Calculated properties

We ran r2SCAN+SOC on the point defect W<sub>V</sub> (12-fold site) in Sb<sub>4</sub>V<sub>5</sub> [#87] (sublattice concentration 1/15) and found that its substitution energy is 0.30 eV.

When HfTi3Ta4Cr4 [P2/m] is calculated with r2SCAN, the average volume per atom is 15.7 Å³ per atom.

When Mg<sub>2</sub>SeTe<sub>3</sub>Zn<sub>2</sub> [#6] is calculated with HSE06, the enthalpy of formation is -0.88 eV per atom.

When the point defect Li<sub>B</sub> (site 2 of 4) in B<sub>3</sub>Si [#74] (sublattice concentration 1/48) is calculated with r2SCAN, the calculated gap between the highest occupied and lowest unoccupied levels is 0.073 eV.

When the point defect Na<sub>Ca</sub> in Ca<sub>2</sub>Zn<sub>3</sub> [#127] (sublattice concentration 1/12) is calculated with r2SCAN, the D(E) averaged from about 0.4 eV below to about 0.4 eV above E<sub>F</sub> is 0.500 states/eV per atom.

We ran r2SCAN on RhAsP [P21/c] and found that its average volume per atom is 16.3 Å³ per atom.

We ran PBEsol on the manganese zinc carbide Mn2ZnC [No. 194] and found that its D(E) averaged from about 0.4 eV below to about 0.4 eV above E<sub>F</sub> is 0.685 states/eV per atom, its spin polarisation in the vicinity of the Fermi level is 9.05 %, its Voigt–Reuss–Hill shear modulus is 92.30 GPa, its polycrystalline Young's modulus (Hill) is 234.6 GPa, its elastic stiffness constant C<sub>11</sub> is 285.5 GPa and its elastic stiffness constant C<sub>12</sub> is 106.8 GPa.

When Co7Ge3Si [P3m1] is calculated with r2SCAN, the lattice parameter a is 3.905 Å and the unit-cell edge length c is 10.01 Å.

We ran PBEsol on the (010) surface of Mg2Ga2Al3 [C2/m] (10.1 Å film) and found that its surface energy is 1.02 J/m².

We ran PBEsol on CaEuFe<sub>4</sub>Si<sub>4</sub> [#65] and found that its B<sub>0</sub> is 121 GPa.

When As<sub>6</sub>Sc<sub>5</sub>Ti [#12] is calculated with BEEF-vdW (remark: doubtful: it includes the strain energy of another functional's geometry), the enthalpy of formation is -1.24 eV per atom.

When the point defect Hf<sub>Ge</sub> in Ge<sub>3</sub>N<sub>8</sub>Si<sub>3</sub> [#174] (sublattice concentration 1/6) is calculated with TASK, the optical transition energy (median) is 10.61 eV.

We ran PBEsol on Bi<sub>4</sub>CsKMg<sub>4</sub>Na<sub>2</sub> [#107] (remark: doubtful: the gap is so narrow that the bands may be inverted) and found that its electron band mass is 0.05 m₀.

When a BiTeY<sub>2</sub>(11-20) slab [#166] (t<sub>film</sub> = 8.7 Å) is calculated with PBEsol, the calculated E<sub>g</sub> is 0.00 eV.

When the point defect Te<sub>Se</sub> (site 8 of 8) in MoSe<sub>8</sub>TaW<sub>2</sub> [#8] (3.12% Te doping) is calculated with optB88-vdW, the D(E) averaged from about 0.4 eV below to about 0.4 eV above E<sub>F</sub> is 0.262 states/eV per atom.

We ran HSE06 on CoO<sub>6</sub>PtSr<sub>3</sub> [#167] and found that its calculated gap between the highest occupied and lowest unoccupied levels is 3.740 eV and its maximum site-projected spin moment is 2.696 Bohr magnetons.